Simulation summary

Formula & Symmetry & System & measured & Functional & Result \\
\hline
AlInO$_3$ & C2/m & - & - & mBJ & calculated band gap E$_g$ 4.51 eV \\
ordered Sc$_{0.125}$In$_{0.75}$Ga$_{0.125}$N & C2/m & - & - & mBEEF & calculated largest E$_g$ near the Fermi energy 0.594 eV; calculated HOMO-LUMO gap 0.594 eV \\
BaMgBiH & P4/nmm & (100) facet, 9.4 Å film & - & HISS & calculated band gap E$_g$ 1.74 eV \\
CuCd$_2$InSe$_4$ & Cm & neutral copper on the cadmium site (site 1 of 2), 32-atom cell, from the pure elements & - & r2SCAN & defect formation energy 1.22 eV \\
HfMn$_4$Ga & F-43m & - & - & PBEsol+DMFT & largest long-lived d-shell local moment in the paramagnetic state 0.914 Bohr magnetons; max. d-shell μ$_{inst}$ 2.220 Bohr magnetons \\
Sr$_2$PtH$_4$ & I4/mmm & cobalt incorporated on the platinum sublattice, 1 in 5 & - & r²SCAN+rVV10 & substitution energy E$_{sub}$ 2.58 eV \\
ordered Ge$_{0.8}$Si$_{0.2}$ & Cm & tin incorporated on the silicon sublattice (site 2 of 2), 1 in 6 & undoped Ge0.8Si0.2 (alloy, Fd-3m): band gap = 0.86 eV (single crystal) & HISS & calculated largest E$_g$ near the Fermi energy 1.266 eV; calculated HOMO-LUMO gap 1.266 eV \\
Pd$_3$Ni$_4$Ge$_4$ & Imm2 & silicon incorporated on the germanium sublattice (9-fold site), 1 in 12 & - & r2SCAN & a 3.795 Å; lattice parameter b 10.84 Å; c 7.134 Å; mean distance between the dopant and its 9 nearest neighbours 2.436 Å; relative change in mean atomic volume -0.633 % \\